r²SCAN+rVV10 predicts that Pr2GeBr2 [P-3m1] has an electron mass m* in the basal (ab) plane of 0.21 m_0 and a me*[001] of 0.95 m_0.
r²SCAN gives Sr3Y2O6 [I4/mmm] an electron mass m* in the basal (ab) plane of 0.41 m_0 and a me*[001] of 0.46 m_0.
r²SCAN predicts that Ca3Pb(CO3)4 [R32] has an electron mass m* in the basal (ab) plane of 7.1 m_0 and a me*[001] of 5.6 m_0.
r²SCAN+rVV10 gives C20H20MnN2O8 [P-1] a me* at 15° from a of 1.7 m_0 and an electron effective mass along [111] of 3.1 m_0.
r²SCAN+U gives Sc3MoO6 [R-3] an electron mass m* in the basal (ab) plane of 2.9 m_0 and a me*[001] of 2.1 m_0.
r²SCAN+rVV10 predicts that RbKPdCl4 [Pmmm] has an electron effective mass along b of 0.73 m_0, a me*[001] of 0.91 m_0 and an electron effective mass along a of 9.8 m_0.
r²SCAN predicts that NaLi2CuS2 [Ibam] has an electron effective mass along a of 0.41 m_0, a me*[001] of 0.49 m_0 and an electron effective mass along b of 0.51 m_0.
r²SCAN predicts that Ag2Mg3F8 [C2/m] has a CB effective mass me* at 7° from the a* direction of 0.57 m_0 and a me* perpendicular to that axis of 0.61 m_0.
r²SCAN+rVV10 predicts that Mg(ClO2)2·6H2O [P42/nmc] has an electron mass m* in the basal (ab) plane of 1.9 m_0 and a me*[001] of 5.3 m_0.
r²SCAN+U predicts that GaTiF6 [P-1] has a me* at 3° from a of 5.9 m_0, an electron effective mass me* at 8° to [01−1] of 9.6 m_0 and an electron effective mass me* at 4° to [1−1−1] of 29 m_0.
r²SCAN+rVV10 gives Cs3NdHo2Se6 [C2/m] an electron effective mass along a of 0.44 m_0, an electron effective mass along b of 0.44 m_0 and an effective mass of electrons along the ab-plane normal of 0.58 m_0.
r²SCAN+U+rVV10 gives Cs2Ag2MnCl6 [C2/m] an electron effective mass along b of 0.37 m_0, an electron effective mass along a of 0.43 m_0 and an effective mass of electrons along the ab-plane normal of 0.51 m_0.
r²SCAN+rVV10 gives K3NdPm2Te6 [C2/m] an electron effective mass along b of 0.41 m_0, an electron effective mass along a of 0.41 m_0 and an effective mass of electrons along the ab-plane normal of 0.71 m_0.
r²SCAN gives K4Pa3UN8 [R-3m] an electron mass m* in the basal (ab) plane of 16 m_0 and a me*[001] of 4.5 m_0.
r²SCAN gives FrGaH4 [P42/nmc] an electron mass m* in the basal (ab) plane of 0.44 m_0 and a me*[001] of 0.60 m_0.
r²SCAN+rVV10 gives In5Se5Br [Pmn21] an electron effective mass along a of 0.29 m_0, a me*[001] of 0.44 m_0 and an electron effective mass along b of 1.5 m_0.